Calculated properties

Within DFT-r2SCAN, an O atom (bonded to 2 In, 1 Ga and 1 Zn; to 1 In, 1 Ga and 1 Zn without the defect; 3.11 Å from the defect) at an O vacancy holding one H (charge +1; as H on metal; the missing O was bonded to 2 In and 1 Ga; nearest metals In at 2.0 Å, In at 2.2 Å, Ga at 2.9 Å, Ga at 3.1 Å and Zn at 3.2 Å) in amorphous InGaZnO4 with a low mass density of 5.53 g cm⁻³ (remark: such values missed their lab check; a learned potential made the glass) is found to have a quadrupole coupling C_Q of ¹⁷O of 4.86 MHz and a field-gradient asymmetry η of 0.24.